First-principles data

With r²SCAN, we obtain for LaMnSiN (space group #129) a D(E) averaged from about 0.4 eV below to about 0.4 eV above EF of 0.552 states/eV per atom, a spin polarization ratio near the Fermi energy of -31.43 % and a largest local magnetic moment (spin contribution) of 2.440 μ_B.